La on Hf's site in a stack of monoclinic HfO2(010) between TiN(001) electrodes with 7.5 more O per nm², 3.0 Å from the electrode's outer plane at interface 1, in the monoclinic HfO2, at a site bonded to 7 O, 9.4×10¹³ per cm²; LAK (remark: one site in one model; includes another atom's leaving its site; includes a wider rearrangement of the stack; only its sign was checked against measurements); electron barrier shift (positive for an increase in effective work function): 0.27 eV
interstitial N in a stack of orthorhombic Hf0.5Zr0.5O2 between TiN(111) electrodes, 1.4 Å from the terminating plane of the electrode at interface 1, density per area 6.3×10¹³ cm⁻²; LAK (remark: one site in one model; the oxide holds a little charge at the Fermi level; only its sign was checked against measurements); electron barrier shift (positive for an increase in effective work function): -0.01 eV
Pt vacancy in a stack of amorphous HfO2 between Pt(111) electrodes, in the interfacial atomic layer of the electrode at interface 1, 1 O and 9 Pt nearest neighbours, areal density 9.9×10¹³ cm⁻²; DFT (PBEsol) (remark: one site in one model; only its sign was checked against measurements); electron barrier shift (positive for an increase in effective work function): -0.03 eV
O vacancy in W(110)/m-HfO2(010)/W(110), interface 1, 1.7 Å from the electrode's outermost plane, site bonded to 1 Hf and 2 W, 9.4×10¹³ /cm²; DFT (PBEsol) (remark: one site in one model; only its sign was checked against measurements); electron barrier shift (positive for an increase in effective work function): 0.01 eV